bare monoclinic HfO2(001), surface Hf atom (bonded to 6 O, and to C of the adsorbate; 0.8 Å below the adsorbate-free surface's top heavy atom) beside reacted AlEt3 (split into C4H10Al (on Hf and O) and C2H5 (on Hf)), coverage 0.95 per nm² by PBEsol ΔSCF on r2SCAN+rVV10 geometries (remark: its lab check passed, but had no case like this; the surface is metastable, as it has a lower form; its calibration, in a metal, may not carry over; other products may be lower; less sure for a transition metal in a compound) → Hf 4f7/2 BE (vs. E_vac of the adsorbate-free surface, one-point calibration to experiment) 21.77 eV